First-principles data

Task: estimate the HSE06+D3 result for ZrGeTe₃ (space group Pnma, #62).
Answer: calculated band gap Eg 0.38 eV

Task: estimate the DD-RSH-CAM with spin-orbit coupling result for HgSnS₃ (space group P2₁/m, #11).
Answer: calculated band gap Eg 1.46 eV

Q: What does r2SCANh give for LuCuS₂ (space group P3m1, #156)?
A: The calculated band gap Eg is 2.33 eV.

Q: What does evGW0 give for Zn₂Al₂S₅ (space group C2, #5)?
A: The calculated band gap Eg is 4.83 eV.